With ωB97M-V/SMD//B3LYP-D4, we obtain for the aqueous cleavage of the Si-H bond of SiH3-H by NH2O⁻ (3 further explicit waters, etchant at 1 mol/L, associative path) (remark: this method missed its lab check; the change with temperature is unreliable) a ΔG‡(80 °C, largest rise from reactants or any earlier minimum) of 76.1 kJ/mol and a log10(k_Eyring/s⁻¹) per bond at 80 °C with 1 mol/L etchant of 1.6.
With ωB97M-V/SMD//B3LYP-D4, we obtain for the aqueous cleavage of the Si-C bond of SiH-CH2 at a corner of the cage Si4(CH2)6, whose other corners bear H (a cluster model of SiC) by acid hydrolysis with H3O⁺ (microsolvated by 3 additional H2O, c(etchant) = 1 mol/L, dissociative path) (remark: this method missed its lab check; the change with temperature is unreliable; probably too high, as the hydronium must stay beside the bond) a ΔG‡(80 °C, largest rise from reactants or any earlier minimum) of 178.0 kJ/mol, a log10(k_Eyring/s⁻¹) per bond at 80 °C with 1 mol/L etchant of -13.5, a ΔG‡(160 °C, largest rise from reactants or any earlier minimum) of 193.0 kJ/mol and a log10(k_Eyring/s⁻¹) per bond at 160 °C with 1 mol/L etchant of -10.3.
Calculations on the aqueous cleavage of the Si-H bond of Si(OH)-H on an edge of a ten-atom cage cut from silicon and capped with H, as on a (100) face (a cluster model of silicon) by water (helped by NH3) (3 further explicit waters, etchant at 1 mol/L, associative path) with ωB97M-V/SMD//B3LYP-D4 (remark: this method missed its lab check; the change with temperature is unreliable; rough, as its top isn't a saddle) yield a ΔG‡(80 °C, largest rise from reactants or any earlier minimum) of 86.0 kJ/mol and a log10(k_Eyring/s⁻¹) per bond at 80 °C with 1 mol/L etchant of 0.1.
Calculations on the aqueous cleavage of the Si-O bond of Si(OH)3-OAs(OH)2 (a cluster model of arsenic-doped oxide) by HF2⁻ with NH4⁺ (associative route in 1 M pre-associated etchant with 3 extra explicit solvent waters) with ωB97M-V/SMD//B3LYP-D4 (remark: this method missed its lab check; the change with temperature is unreliable) yield a ΔG‡(80 °C, largest rise from reactants or any earlier minimum) of 58.0 kJ/mol and a lg(k/s⁻¹) per bond from Eyring theory at 80 °C and c(preassociated etchant) = 1 mol/L of 4.3.